crystal, symmetry, system, theory, remark, result, experiment
WSe2 (tungsten(IV) selenide), -, "neutral W vacancy defect (Vac_W) in a sheet, 36-atom cell", DFT (PBE), "doubtful: the moment doesn't fit the electron count, so bands are partly filled on this k-mesh", M_tot per cell 1.5 Bohr magnetons; maximum local spin moment 0.087 Bohr magnetons, -
GaInPAs, P3m1, "neutral antisite Ga on the In sublattice (Ga_In), 36-atom cell, from the pure elements", DFT (LDA), doubtful: it includes the strain energy of another functional's geometry, formation energy 0.02 eV, -
Ta2O5 (ditantalum pentoxide), Pmmn, "(010) surface, 6.5 Å film", DFT (PBE), -, ionization potential (IP) 5.41 eV, -
rocksalt caesium chloride(110) surface, -, 9.8 Å film, DFT (PBEsol), -, ionization potential (IP) 5.54 eV, CsCl (Pm-3m): ionisation energy 7.71 eV (photoelectric threshold)
Sn4CoFeMn2La4, I-42m, -, DFT (PBE), doubtful: the cell and its end members may not have kept one structure, excess enthalpy over a mechanical mixture of P-4m2 La2MnCoSn2 and P-4m2 La2MnFeSn2 -2.810 meV atom⁻¹, -
Pb2SSe, R-3m, -, DFT (PBE), -, lattice parameter a 4.316 angstrom; c lattice constant 21.14 angstrom; mass density 7.675 g cm⁻³; mean nearest-neighbor separation 3.033 angstrom; closest atom–atom distance 3.014 angstrom, -
TiZr2N3, P-3m1, "substitutional F impurity at the N site (F_N) (next to 3 Ti and 3 Zr), 16.7% F", DFT (PBEsol), -, average nearest-neighbor distance at the 6-coordinate dopant site 2.503 angstrom, -
Ti2SiGe, C2/m, -, PET-OMat-S (machine-learned potential), -, min. optical phonon freq. at Γ (imag. as negative) 103.1 cm⁻¹, -
InGa4Sb5, R3m, -, DFT (PBEsol), -, cell volume per atom 29.8 Å3/atom, -
baddeleyite-type hafnium(IV) oxide, -, "substitutional Sc impurity at the Hf site (Sc_Hf), 1 in 8", DFT (r2SCAN), -, M_tot per cell 1 Bohr magnetons; maximum local spin moment 0.172 Bohr magnetons, -
AlBAs2(11-20) surface, R3m, 9.2 Å film, DFT (PBEsol), -, mean nearest-neighbor separation 2.150 angstrom; z_max − z_min of the slab's atomic positions 8.310 angstrom; closest atom–atom distance 2.047 angstrom, -
Cu4KAs2, R-3m, "substitutional Zn impurity at the As site (Zn_As), 1 in 8", DFT (PBE), -, substitution energy 0.94 eV, -
Al2RhRu(110) surface, P4/mmm, 4.2 Å film, DFT (PBEsol), -, mean nearest-neighbor separation 2.545 angstrom; z_max − z_min of the slab's atomic positions 2.112 angstrom; closest atom–atom distance 2.544 angstrom, -
ZnLi(110) surface, Pm-3m, 10.7 Å film, PBE+D3(BJ), doubtful: it includes the strain energy of another functional's geometry, E_surf 1.11 J/m^2, -
Sc4SbAs3Se8Te4, R3m, -, r2SCAN+D3(BJ), -, E_f -0.85 eV per atom, -
HfSTe, P-6m2, "substitutional Sb impurity at the S site (Sb_S), 1 in 8", DFT (LDA), -, average DOS within approximately ±0.4 eV of the Fermi level 0.483 states/eV per atom, -